{"formula": "amorphous SiO2 surface with an OH density of 4.1 nm⁻²", "case": "HfCl4 adsorbed on a full inhibitor layer of butyl(dimethylamino)dimethylsilane (bound by SiMe2(nBu)(NMe2) + H* → SiC6H15* + C2H7N; 2.1 per nm²), surface cell area 1.45 nm², p = 10 Pa", "xc": "transition-state theory on HSE06-D3(BJ)//r²SCAN+rVV10", "remark": "not checked against measurements; one patch of a glass that a learned potential made; the slab has a lower form; with estimated vibrations", "log10 of the equilibrium fractional coverage by the intact molecule at 250 °C, ignoring reactions": -4.2}
{"formula": "cubic Laves phase ZrMo2", "case": "relaxed using the r2SCAN functional", "xc": "r²SCAN", "ρ₀λ product (constant mean free path approximation) [×10⁻¹⁶ Ω m²]": 12.0}